Computed values

- 4H-SiC–Sc$_{0.8}$Al$_{0.2}$O$_{1.5}$ interface: r²SCAN with hybrid band edges (remark: a learned potential made the glass) hole tunneling barrier 2.12 eV
- amorphous BeZrO3 on 4H-SiC: r²SCAN with hybrid band edges (remark: a learned potential made the glass) hole tunneling barrier 2.18 eV
- gallium nitride–Si$_{0.7}$B$_{0.3}$O$_{1.85}$ interface: r²SCAN with hybrid band edges (remark: a learned potential made the glass) hole tunneling barrier 2.83 eV
- HfY on amorphous HfO2: r²SCAN with HSE06 band edges (remark: a learned potential made the glass; doubtful) barrier height Φ$_{Bp}$ 4.57 eV
- aluminum (110) (Fm$\bar{3}$m) contact on cesium lead bromide (010) (Pnma): r²SCAN+rVV10 with HSE06 band edges (remark: this method failed a lab check: a barrier's change between two metals on one substrate) barrier height Φ$_{Bp}$ 1.11 eV
- Pt3Y on amorphous HfSiO4: r²SCAN with HSE06 band edges (remark: a learned potential made the glass; doubtful) barrier height Φ$_{Bp}$ 4.29 eV
- gallium nitride–Al$_{0.8}$Ba$_{0.2}$O$_{0.85}$N$_{0.37}$ interface: r²SCAN with hybrid band edges (remark: a learned potential made the glass) hole tunneling barrier -0.107 eV
- amorphous Al0.7La0.3O1.5 on GaN: r²SCAN with hybrid band edges (remark: a learned potential made the glass) hole tunneling barrier 0.891 eV
- 1L-BiOCl contacted by tantalum diselenide: r²SCAN+rVV10 with HSE06 band edges (remark: this method failed a lab check: a barrier's change between two contacts, against spectra) barrier height Φ$_{Bp}$ 2.63 eV
- silica–Pt$_3$Pd interface: r²SCAN with HSE06 band edges (remark: a learned potential made the glass; doubtful) barrier height Φ$_{Bp}$ 4.20 eV
- 4H-SiC–Al$_{0.9}$Y$_{0.1}$O$_{1.09}$N$_{0.27}$ interface: r²SCAN with hybrid band edges (remark: a learned potential made the glass) hole tunneling barrier 1.91 eV
- hafnium silicate–Mg$_3$Sr interface: r²SCAN with HSE06 band edges (remark: a learned potential made the glass; doubtful) barrier height Φ$_{Bp}$ 5.10 eV
- 4H-SiC–Si$_2$Ta$_2$O$_9$ interface: r²SCAN with hybrid band edges (remark: a learned potential made the glass) hole tunneling barrier 2.58 eV
- 1L-Bi$_2$Se$_3$ contacted by Ti$_2$CCl$_2$: r²SCAN+rVV10 with HSE06 band edges (remark: this method failed a lab check: a barrier's change between two contacts, against spectra) barrier height Φ$_{Bp}$ 1.54 eV
- hafnium oxide–Pd$_3$Hf interface: r²SCAN with HSE06 band edges (remark: a learned potential made the glass; doubtful) barrier height Φ$_{Bp}$ 3.73 eV
- HfOs on amorphous ZrO2: r²SCAN with HSE06 band edges (remark: a learned potential made the glass; doubtful) barrier height Φ$_{Bp}$ 4.15 eV
- gallium nitride–Al$_2$Mg$_2$O$_5$ interface: r²SCAN with hybrid band edges (remark: a learned potential made the glass) hole tunneling barrier 1.55 eV
- alumina–niobium interface: r²SCAN with HSE06 band edges (remark: a learned potential made the glass; doubtful) barrier height Φ$_{Bp}$ 4.45 eV
- amorphous La0.5Y0.5O0.91N0.39 on 4H-SiC: r²SCAN with hybrid band edges (remark: a learned potential made the glass) hole tunneling barrier 0.100 eV
- 4H-SiC–Mg$_{0.6}$Al$_{0.4}$O$_{1.2}$ interface: r²SCAN with hybrid band edges (remark: a learned potential made the glass) hole tunneling barrier 2.84 eV
- Ca3Bi on amorphous HfO2: r²SCAN with HSE06 band edges (remark: a learned potential made the glass; doubtful) barrier height Φ$_{Bp}$ 4.61 eV
- hafnium oxide–Rh$_3$Al interface: r²SCAN with HSE06 band edges (remark: a learned potential made the glass; doubtful) barrier height Φ$_{Bp}$ 3.35 eV
- amorphous Hf1O1.22N0.52 on GaN: r²SCAN with hybrid band edges (remark: a learned potential made the glass) hole tunneling barrier 0.183 eV
- hafnium oxide–Pt$_3$Pd interface: r²SCAN with HSE06 band edges (remark: a learned potential made the glass; doubtful) barrier height Φ$_{Bp}$ 2.77 eV
- alumina–IrLa interface: r²SCAN with HSE06 band edges (remark: a learned potential made the glass; doubtful) barrier height Φ$_{Bp}$ 4.97 eV
- zirconia–PtRe interface: r²SCAN with HSE06 band edges (remark: a learned potential made the glass; doubtful) barrier height Φ$_{Bp}$ 3.31 eV
- 4H-SiC–Si$_{0.6}$Zr$_{0.4}$O$_{1.22}$N$_{0.52}$ interface: r²SCAN with hybrid band edges (remark: a learned potential made the glass) hole tunneling barrier 1.32 eV
- alumina–CaW interface: r²SCAN with HSE06 band edges (remark: a learned potential made the glass; doubtful) barrier height Φ$_{Bp}$ 5.04 eV
- iridium oxide (100) (P4$_2$/mnm) contact on cesium lead chloride (110) (Pm$\bar{3}$m): r²SCAN+rVV10 with HSE06 band edges (remark: this method failed a lab check: a barrier's change between two metals on one substrate) barrier height Φ$_{Bp}$ 0.338 eV
- hafnium oxide–AlY interface: r²SCAN with HSE06 band edges (remark: a learned potential made the glass; doubtful) barrier height Φ$_{Bp}$ 4.50 eV
- alumina–indium interface: r²SCAN with HSE06 band edges (remark: a learned potential made the glass; doubtful) barrier height Φ$_{Bp}$ 4.50 eV
- Ta3Ir on amorphous Al2O3: r²SCAN with HSE06 band edges (remark: a learned potential made the glass; doubtful) barrier height Φ$_{Bp}$ 4.50 eV